According to r²SCAN, a neutral Al-on-Cu antisite in Ti3CuAl2 (P2/m) (24-atom cell, from the pure elements) has an E_form of -0.80 eV.
According to vdW-DF2, Heusler Co2TiSi has a theoretical band gap Eg of 0.00 eV.
According to HISS, the (001) surface of spodumene (AlLiSi2O6) (9.8 Å thin film) has a theoretical lowest direct bandgap of 6.075 eV.
According to LDA, a neutral Ti interstitial in HfTi3Ga2 (Pmc21) (24-atom cell, from the pure elements) (remark: doubtful: it includes the strain energy of another functional's geometry) has an E_form of 1.24 eV.